Computed values

* monoclinic RbBe2F5 (C2): DD-r²SCANH with spin-orbit coupling DD-r2SCANH minimum direct gap minus fundamental gap 0.03 eV